amorphous In-Ga oxide (In:Ga = 1:2), In atom (with a share of the trapped electrons; neighbours O at 2.15, 2.21, 2.26, 2.41 and 2.58 Å; nearest metal Ga at 2.79 Å; 1.75 Å from the defect) at an O vacancy (charge 0; the missing O was bonded to 2 In and 1 Ga; nearest metals Ga at 1.5 Å, In at 1.8 Å, In at 2.3 Å, Ga at 3.4 Å and Ga at 3.4 Å)
functional: r²SCAN
remark: a learned potential made the glass
gain of s electrons in the atom's sphere (relative to the same atom without the defect): 0.11

amorphous In-Ga-Zn oxide (In:Ga:Zn = 5:1:6), Ga atom (with a share of the trapped electrons; neighbours O at 1.91, 1.92 and 2.02 Å; nearest metal Zn at 2.54 Å; 1.55 Å from the defect) at an O vacancy with one H 2.7 Å away (charge -1; as H on metal; the missing O was bonded to 1 In, 1 Ga and 1 Zn; the metals nearest to the vacant site are Ga at 1.6 Å, Zn at 1.7 Å, In at 2.3 Å, Zn at 3.2 Å and Zn at 3.7 Å)
functional: r²SCAN
remark: a learned potential made the glass; it may ionize in a larger cell; metals trap two of the electrons, and in HSE06 such forms are almost never as stable as charge +1
gain of s electrons in the atom's sphere (relative to the same atom without the defect): 0.13

amorphous oxide of Ga and Zn in the atomic ratio 5:1, Ga atom (with a share of the trapped electrons; neighbours O at 1.90, 1.93 and 2.04 Å; nearest metal Ga at 2.51 Å; 2.11 Å from the defect) at an O vacancy holding one H (charge -1; as H on metal; the missing O was bonded to 3 Ga; nearest metals Ga at 1.6 Å, Ga at 2.1 Å, Ga at 2.2 Å, Zn at 3.2 Å and Ga at 3.6 Å)
functional: r²SCAN
remark: a learned potential made the glass; metals trap two of the electrons
gain of s electrons in the atom's sphere (relative to the same atom without the defect): 0.19

amorphous oxide of In and Zn in the atomic ratio 2:1, Zn atom (with a share of the trapped electrons; neighbours O at 1.89, 1.90 and 2.01 Å; nearest metal In at 2.73 Å; 2.32 Å from the defect) at interstitial H (charge -1; as a hydroxyl; nearest metals Zn at 2.3 Å, Zn at 2.4 Å, Zn at 2.7 Å, In at 2.7 Å and In at 3.0 Å)
functional: r²SCAN
remark: a learned potential made the glass; it may ionize in a larger cell; metals trap two of the electrons, and in HSE06 such forms are almost never as stable as charge +1
gain of s electrons in the atom's sphere (relative to the same atom without the defect): 0.06

amorphous oxide of Ga and Zn in the atomic ratio 2:1, Ga atom (with a share of the trapped electrons; neighbours O at 1.86, 1.87 and 1.92 Å; nearest metal Ga at 2.43 Å; 1.75 Å from the defect) at an O vacancy (charge 0; the missing O was bonded to 2 Ga and 1 Zn; nearest metals Ga at 1.4 Å, Ga at 1.7 Å, Zn at 2.3 Å, Ga at 3.1 Å and Ga at 3.1 Å)
functional: r²SCAN
remark: a learned potential made the glass
gain of s electrons in the atom's sphere (relative to the same atom without the defect): 0.07

amorphous indium gallium zinc oxide with an atomic ratio of In:Ga:Zn = 2:3:1, In atom (with a share of the trapped electrons; neighbours O at 2.14, 2.15 and 2.17 Å; nearest metal Ga at 2.69 Å; 1.69 Å from the defect) at an O vacancy (charge 0; the missing O was bonded to 1 In and 2 Ga; nearest metals Ga at 1.6 Å, In at 1.7 Å, Ga at 2.8 Å, Ga at 3.2 Å and Ga at 3.6 Å)
functional: r²SCAN
remark: a learned potential made the glass; includes a lasting rearrangement of the glass
gain of s electrons in the atom's sphere (relative to the same atom without the defect): 0.13

amorphous In-Zn oxide (In:Zn = 1:5), In atom (with a share of the trapped electrons; neighbours O at 2.06, 2.15 and 2.33 Å; nearest metal Zn at 2.61 Å; 5.18 Å from the defect) at interstitial H (charge -1; as a hydroxyl; nearest metals Zn at 2.3 Å, Zn at 2.3 Å, Zn at 2.5 Å, Zn at 2.5 Å and In at 2.6 Å)
functional: r²SCAN
remark: a learned potential made the glass; it may ionize in a larger cell; metals trap two of the electrons, and in HSE06 such forms are almost never as stable as charge +1
gain of s electrons in the atom's sphere (relative to the same atom without the defect): 0.17

amorphous oxide of In and Ga in the atomic ratio 1:1, In atom (with a share of the trapped electrons; neighbours O at 2.09, 2.22, 2.30 and 2.34 Å; nearest metal In at 2.80 Å; 4.23 Å from the defect) at interstitial H (charge -1; as a hydroxyl; nearest metals In at 2.5 Å, In at 2.5 Å, In at 2.6 Å, In at 2.8 Å and Ga at 3.0 Å)
functional: r²SCAN
remark: a learned potential made the glass; metals trap two of the electrons, and in HSE06 such forms are almost never as stable as charge +1; includes a lasting rearrangement of the glass
gain of s electrons in the atom's sphere (relative to the same atom without the defect): 0.10

In2O3 (amorphous), In atom (with a share of the trapped electrons; neighbours O at 2.06, 2.13, 2.19 and 2.29 Å; nearest metal In at 2.93 Å; 2.93 Å from the defect) at interstitial H (charge -1; as a hydroxyl; nearest metals In at 2.4 Å, In at 2.6 Å, In at 2.6 Å, In at 2.9 Å and In at 2.9 Å)
functional: r²SCAN
remark: a learned potential made the glass; it may ionize in a larger cell; metals trap two of the electrons, and in HSE06 such forms are almost never as stable as charge +1; includes a lasting rearrangement of the glass
gain of s electrons in the atom's sphere (relative to the same atom without the defect): 0.06